DFT results

At the hybrid DFT (HSE06) level, glassy Si0.48Sr0.4Ta0.12O1.334N0.217 (remark: a learned potential made the glass) shows a theoretical band gap including tail states of 4.388 eV.

According to hybrid DFT (HSE06), Pd on Y's site in amorphous Y2O3 (mean over sites) (remark: this method missed its lab check; a learned potential made the glass) has an ε_vert(+1→0) − E_VBM of 3.67 eV, an EC − Et, vertical transition +1 → 0 of 1.53 eV, an ε_vert(0→-1) − E_VBM of 2.98 eV, an EC − Et, vertical transition 0 → -1 of 2.22 eV, an ε_vert(-1→0) − E_VBM of 0.40 eV and an EC − Et, vertical transition -1 → 0 of 4.80 eV.